{"compound": "Rb2RuO4 (001)", "space_group": "No. 62", "system": "terminated by Rb over 2 O", "method": "r2SCAN", "filled surface states above valence top [eV]": 0.10, "tensile surface stress averaged over directions [N/m]": 0.1}
{"compound": "Mg2ZnMoN4 (110)", "space_group": "No. 121", "system": "terminated by half a layer of Mg over N", "method": "r2SCAN", "filled surface states above valence top [eV]": 0.19, "tensile surface stress averaged over directions [N/m]": 0.5}
{"compound": "monoclinic LaVO4 (001)", "system": "terminated by O over 2 O", "method": "r2SCAN", "filled surface states above valence top [eV]": 0.31, "tensile surface stress averaged over directions [N/m]": 1.7}
{"compound": "Co2B2O5 (10-1)", "space_group": "No. 2", "system": "terminated by O over Co", "method": "r2SCAN+U", "filled surface states above valence top [eV]": 0.34, "empty surface states below conduction bottom [eV]": 0.33, "tensile surface stress averaged over directions [N/m]": 0.7}
{"compound": "HfTeO5", "space_group": "C2/c", "system": "(001) surface, ending in half a plane of Te over O", "method": "r2SCAN", "filled surface states above valence top [eV]": 0.95, "tensile surface stress averaged over directions [N/m]": -0.9}
{"compound": "C12H12Dy2N2O16 (101)", "space_group": "No. 2", "system": "terminated by half a layer of H over O", "method": "r2SCAN+rVV10", "remark": "4f levels left out", "filled surface states above valence top [eV]": 0.50, "tensile surface stress averaged over directions [N/m]": 0.5}
{"compound": "SrZn2F6 (10-11)", "space_group": "No. 162", "system": "terminated by F over F and Zn", "method": "r2SCAN", "filled surface states above valence top [eV]": 0.31, "tensile surface stress averaged over directions [N/m]": 0.7}
{"compound": "LiTaF6", "space_group": "R-3", "system": "(01-12) surface, ending in F over 2 F", "method": "r2SCAN", "filled surface states above valence top [eV]": 0.18, "tensile surface stress averaged over directions [N/m]": 0.1}
{"compound": "ZnVO3", "space_group": "Cmcm", "system": "(110) surface, ending in Zn over 3 O", "method": "r2SCAN+U", "filled surface states above valence top [eV]": 0.12, "empty surface states below conduction bottom [eV]": 0.12, "tensile surface stress averaged over directions [N/m]": -1.2}
{"compound": "Ba2LaCu2TaO8 (103)", "space_group": "No. 123", "system": "terminated by half a layer of O over O", "method": "r2SCAN", "filled surface states above valence top [eV]": 0.38, "tensile surface stress averaged over directions [N/m]": 0.9}
{"compound": "AlCr3VS8", "space_group": "R3m", "system": "(11-20) surface, ending in half a plane of Cr2S4 over AlCrVS4", "method": "r2SCAN", "filled surface states above valence top [eV]": 0.11, "tensile surface stress averaged over directions [N/m]": 0.6}
{"compound": "thortveitite-type Sc2Si2O7 (111)", "system": "terminated by O over ScO", "method": "r2SCAN", "filled surface states above valence top [eV]": 0.46, "tensile surface stress averaged over directions [N/m]": 0.4}
{"compound": "CoPSe (001)", "space_group": "No. 61", "system": "terminated by Se over Co", "method": "r2SCAN", "filled surface states above valence top [eV]": 0.19, "empty surface states below conduction bottom [eV]": 0.15, "tensile surface stress averaged over directions [N/m]": 0.3}
{"compound": "GaRhO3", "space_group": "R-3", "system": "(01-12) surface, ending in 2 O over Ga", "method": "r2SCAN", "filled surface states above valence top [eV]": 0.19, "empty surface states below conduction bottom [eV]": 0.53, "tensile surface stress averaged over directions [N/m]": 0.7}
{"compound": "SrCuTeF (101)", "space_group": "No. 129", "system": "terminated by Te over CuF", "method": "r2SCAN", "filled surface states above valence top [eV]": 0.37, "tensile surface stress averaged over directions [N/m]": 0.4}
{"compound": "Ba2La2ZnW2O12 (10-17)", "space_group": "No. 148", "system": "terminated by O over O, O and O", "method": "r2SCAN", "filled surface states above valence top [eV]": 0.44, "tensile surface stress averaged over directions [N/m]": 0.6}
{"compound": "K3CaHP2O8", "space_group": "C2/m", "system": "(001) surface, ending in half a plane of KH over O", "method": "r2SCAN", "filled surface states above valence top [eV]": 0.49, "tensile surface stress averaged over directions [N/m]": 0.2}
{"compound": "SrZr(PO4)2 (001)", "space_group": "No. 2", "system": "terminated by 2 O over P", "method": "r2SCAN", "filled surface states above valence top [eV]": 0.42, "tensile surface stress averaged over directions [N/m]": 0.9}
{"compound": "Zn3InAlO6 (11-20)", "space_group": "No. 160", "system": "terminated by Zn3InAlO6 over Zn3InAlO6", "method": "r2SCAN", "filled surface states above valence top [eV]": 0.26, "empty surface states below conduction bottom [eV]": 0.13, "tensile surface stress averaged over directions [N/m]": 0.6}
{"compound": "CaGa2As2O7", "space_group": "R32", "system": "(10-14) surface, ending in O over Ga, O and O", "method": "r2SCAN", "filled surface states above valence top [eV]": 0.47, "empty surface states below conduction bottom [eV]": 0.65, "tensile surface stress averaged over directions [N/m]": -0.4}
{"compound": "La6IrO12", "space_group": "R-3", "system": "(10-11) surface, ending in O over LaO", "method": "r2SCAN", "filled surface states above valence top [eV]": 0.22, "empty surface states below conduction bottom [eV]": 0.10, "tensile surface stress averaged over directions [N/m]": -0.4}
{"compound": "LiAuS", "space_group": "Fddd", "system": "(111) surface, ending in half a plane of Au over Li", "method": "r2SCAN", "filled surface states above valence top [eV]": 0.13, "empty surface states below conduction bottom [eV]": 0.28, "tensile surface stress averaged over directions [N/m]": -0.3}
{"compound": "Ba2TmInSe5", "space_group": "Cmc21", "system": "(010) surface, ending in Se over InSe", "method": "r2SCAN+rVV10", "remark": "4f levels left out", "filled surface states above valence top [eV]": 0.63, "tensile surface stress averaged over directions [N/m]": 0.4}
{"compound": "MgV4O10·4H2O (101)", "space_group": "No. 2", "system": "terminated by OH over H", "method": "r2SCAN+U", "filled surface states above valence top [eV]": 0.51, "tensile surface stress averaged over directions [N/m]": 0.6}